Computed values

initially bare Si(100), with buckled dimers (p(2×2)), after adding 13.5 F per nm², one impact of a neutral 25 eV Kr atom, incident along the normal, on a line that passes 0.72 Å from F 1.0 Å above the top and 1.81 Å from Si 0.2 Å below the top, slab at 0 K, at the moment of the greatest force on the projectile
functional: RPBE on r2SCAN geometries
remark: not checked against measurements; one trajectory, not a mean
PE vs. resting slab + distant projectile: 7.00 eV